First-principles data

| formula | case | theory | remark | result |
|---|---|---|---|---|
| amorphous Al2SiO5 | reaction Al-O + HCl → Al-Cl + H-O of one molecule with one Al-O bond, at one 1.92 Å bond picked for a low transition state, with the attacked Al bonded to 5 O, and the leaving O to 3 Al at angles of 124° and 127° to the bond | PBE0-D3(BJ) on r2SCAN+rVV10 geometries | a learned potential made the glass | theoretical band gap at Γ of the host cell before the molecule is added 6.62 eV; theoretical E_g(Γ) of the cell in the reactant complex 6.66 eV; theoretical band gap E_g at Γ for the transition structure 6.75 eV; theoretical E_g (supercell, Γ, product state) 6.65 eV |
| vitreous TiSi₂O₆ | reaction Ti-O + NH3 → Ti-NH2 + H-O of one molecule with one Ti-O bond, one typical bond, r(Ti–O) = 1.79 Å, CN(attacked Ti) = 4 O, CN(leaving O) = 1 Si + 1 Ti, θ at O = 129° relative to the bond | PBE0-D3(BJ) on r2SCAN+rVV10 geometries | a learned potential made the glass | theoretical band gap at Γ of the host cell before the molecule is added 5.78 eV; theoretical E_g(Γ) of the cell in the reactant complex 5.84 eV |